Calculated properties

A two-dimensional structure of BiSb₅Se₉ (+0.8% in-plane uniaxial strain perpendicular to the shortest lattice vector) was studied in PBEsol (remark: doubtful), where its hole effective mass mh* harmonically averaged over directions equals 0.823 m₀. Al₂BaO₆Zr [R32] was studied in GLLB-SC, where its theoretical Eg^dir equals 5.667 eV. Within PBE, a two-dimensional structure of Hf₃S₈Sn (constrained to the SnPt₃S₈ lattice) is found to have an electron affinity χ of 6.39 eV. Within optB88-vdW, MgO₂Sn [P2₁/m] (+3.6% shear, axes [001] and [010]) is found to have a theoretical bandgap energy of 1.79 eV.